* GdAl2 [Fd-3m]: rVV10 formation energy -0.53 eV/atom
* rutile tin(IV) oxide [P42/mnm]: HSE06+D3 highest phonon at Γ with LO-TO splitting 797 cm⁻¹
* Ni [Fm-3m]: vdW-DF-cx bulk modulus 220 GPa; vs experiment: bulk modulus = 190 GPa (adiabatic)
* KAg11V4O16 [Pbca], structure relaxed at the r²SCAN level: PBE0 calculated least direct gap 2.81 eV